Calculated properties

formula & symmetry & theory & result \\
\hline
Sr2InN & Cmcm & r²SCAN+rVV10 & unscreened Drude plasma energy 2.53 eV; smallest eigenvalue of the unscreened plasma frequency tensor 0.80 eV; lowest volume plasmon energy Ep 7.48 eV; absorptance averaged over the solar spectrum in the opaque limit 55 %; visible transmittance T_vis at a film thickness of 10 nm 41 %; energy width ΔE of the hyperbolic window 0.98 eV \\
hexagonal In2Pt4LaCa & P-6m2, #187 & DFT-r2SCAN & modulus of elasticity in shear 35.3 GPa; tensile modulus 95.0 GPa; transverse contraction ratio 0.35; density ρ 11.7 g/cc; incompressibility K 99.6 GPa; elastic anisotropy (universal index) 0.18 \\